defect chalcopyrite mercury gallium selenide was studied in PBEsol, where its electron effective mass m* equals 0.10 m₀.
Fe6AlGe2 in P-62m, hexagonal was studied in PBEsol (remark: without LO-TO splitting), where its highest optical phonon frequency at Γ equals 393 cm-1.